Compound, Symmetry, Theory, Cell volume per atom [Å³/atom]
As4O9F2, #87, r²SCAN+D4, 13.4